First-principles data

Crystal & Space group & Theory & Paramagnet's gap by DMFT [eV] & Mass enhancement by DMFT & Electronic heat capacity coefficient γ by DMFT, per formula unit [mJ/(mol K²)] & Largest instantaneous local moment along one axis by DMFT [μB] & Paramagnet's largest lasting local moment along one axis by DMFT [μB] \\
\hline
Ni5 Pd12 Zn1 & Cmmm, No. 65 & PBEsol+DMFT at 600 K with a fixed double counting, paramagnetic & 0.0 & 1.94 & 162.0 & 1.08 & 0.68 \\